AM05 gives YAlO3 [Imma] a hole mass (harmonic mean over directions) of 0.990 m_e.